When the coincidence interface of Al3Sc(111) with N-terminated WC-type TaN(0001) (1:4 supercell match, relative rotation 0°, with the strain (-1.6% and -1.6%) applied to TaN) is calculated with DFT (r2SCAN) (remark: not checked against measurements; an idealized interface), the work of cleaving inside the Al3Sc, leaving its interfacial layer attached is 2.63 J m-2.